formula  system  functional  shortest adsorbate-to-substrate N–Ir bond distance [Å]  shortest adsorbate-to-substrate O–Ir bond distance [Å]  intra-adsorbate N–N bond length [Å]  intramolecular N–O bond length of the adsorbed species [Å]
N2O on PF3-precovered Ir(111) (2.9 PF3/nm²)  slab cell with a surface area of 1.03 nm²  rev-vdW-DF2  1.99  2.06  1.21  1.36